DFT results

Compound	Space group	System	Theory	Remark	Result
wurtzite BP	P63mc	self-trapped hole	r2SCAN	no self-trapped carrier was found	EST 0.00 eV
Na2RbBO3	Pmmn	small electron polaron	r2SCAN	no self-trapped carrier was found	EST 0.00 eV
dysprosium aluminum chloride (DyAl3Cl12)	P3_112	hole trapped by its own lattice distortion	r²SCAN+rVV10	-	EST 1.08 eV; trap level above the valence band edge 2.55 eV; energy cost of the lattice distortion 1.47 eV
InSiTe3	C2/m	small electron polaron	r²SCAN+rVV10	no self-trapped carrier was found	EST 0.00 eV
Na2K4Si6O15	C2/c	small electron polaron	r2SCAN	no self-trapped carrier was found	EST 0.00 eV
K3BAs2	C2/c	small electron polaron	r²SCAN+rVV10	no self-trapped carrier was found	EST 0.00 eV
magnesium aluminum sulfide (MgAl2S4)	Pnma	small electron polaron	r2SCAN	no self-trapped carrier was found	EST 0.00 eV
CaBr2·6H2O	P321	small electron polaron	r²SCAN+rVV10	no self-trapped carrier was found	EST 0.00 eV
Sr2TeF2	I4/mmm	small electron polaron	r2SCAN	no self-trapped carrier was found	EST 0.00 eV
TmRbP4O12	P2_1/c	hole trapped by its own lattice distortion	r2SCAN	-	EST 1.06 eV; trap level above the valence band edge 2.58 eV; energy cost of the lattice distortion 1.52 eV
CuTb3SiSe7	P6_3	small electron polaron	r2SCAN	no self-trapped carrier was found	EST 0.00 eV
strontium zirconium oxide (Sr2Zr7O16)	R-3	hole trapped by its own lattice distortion	r2SCAN	-	EST 0.61 eV; trap level above the valence band edge 1.77 eV; energy cost of the lattice distortion 1.16 eV; hopping energy barrier E_hop 0.38 eV
calcium titanium oxide (Ca2Ti3O8)	C2/m	small electron polaron	r2SCAN	-	EST 0.53 eV; trap level below the conduction band edge 1.41 eV; energy cost of the lattice distortion 0.88 eV
calcium chromium oxide (CaCrO4)	I4_1/amd	small electron polaron	r2SCAN	-	EST 0.30 eV; trap level below the conduction band edge 1.11 eV; energy cost of the lattice distortion 0.81 eV; hopping energy barrier E_hop 0.13 eV
S2I2O11	P2_1/c	small electron polaron	r²SCAN+rVV10	-	EST 1.00 eV; trap level below the conduction band edge 2.40 eV; energy cost of the lattice distortion 1.40 eV; hopping energy barrier E_hop 0.44 eV
CdCu2GeSe2S2	C2	hole trapped by its own lattice distortion	r2SCAN	no self-trapped carrier was found	EST 0.00 eV
magnesium zinc nitride (MgZn2N2)	P-3m1	hole trapped by its own lattice distortion	r2SCAN	no self-trapped carrier was found	EST 0.00 eV
CaS2C2N2	C2/c	hole trapped by its own lattice distortion	r2SCAN	-	EST 0.23 eV; trap level above the valence band edge 0.95 eV; energy cost of the lattice distortion 0.72 eV
Ga4SnS7	Pc	self-trapped hole	r2SCAN	-	EST 0.30 eV; trap level above the valence band edge 1.02 eV; energy cost of the lattice distortion 0.72 eV
CuBi2SbO6	P2_1/c	hole trapped by its own lattice distortion	r2SCAN	-	EST 0.51 eV; trap level above the valence band edge 1.08 eV; energy cost of the lattice distortion 0.57 eV; hopping energy barrier E_hop 0.16 eV
indium aluminum antimonide (InAlSb2)	I-42d	small electron polaron	r²SCAN+rVV10	no self-trapped carrier was found	EST 0.00 eV
magnesium mercury telluride (Mg2HgTe3)	Cc	small electron polaron	r²SCAN+rVV10	no self-trapped carrier was found	EST 0.00 eV
tetragonal scheelite VBiO4	I4_1/a	small electron polaron	r2SCAN	-	EST 0.42 eV; trap level below the conduction band edge 1.08 eV; energy cost of the lattice distortion 0.66 eV
HgCu2GeSe2S2	C2	hole trapped by its own lattice distortion	r2SCAN	no self-trapped carrier was found	EST 0.00 eV
Zn2TeSe	I-42d	small electron polaron	r²SCAN+rVV10	no self-trapped carrier was found	EST 0.00 eV
magnesium tantalum iridium antimonide (MgTa2Ir3Sb3)	Cc	small electron polaron	r2SCAN	no self-trapped carrier was found	EST 0.00 eV
barium gallium aluminum telluride (BaGaAlTe4)	P4/nbm	small electron polaron	r²SCAN+rVV10	no self-trapped carrier was found	EST 0.00 eV
AgC3N2H6S	P-1	hole trapped by its own lattice distortion	r²SCAN+rVV10	-	EST 0.28 eV; trap level above the valence band edge 0.61 eV; energy cost of the lattice distortion 0.33 eV
CuLaOS	P4/nmm	hole trapped by its own lattice distortion	r2SCAN	no self-trapped carrier was found	EST 0.00 eV
potassium magnesium hydride (K2MgH4)	I4/mmm	hole trapped by its own lattice distortion	r2SCAN	-	EST 0.43 eV; trap level above the valence band edge 3.39 eV; energy cost of the lattice distortion 2.96 eV
MgS2O7	P-1	hole trapped by its own lattice distortion	r2SCAN	-	EST 1.07 eV; trap level above the valence band edge 2.63 eV; energy cost of the lattice distortion 1.56 eV
CdCuAgSiSe4	I-4	small electron polaron	r2SCAN	no self-trapped carrier was found	EST 0.00 eV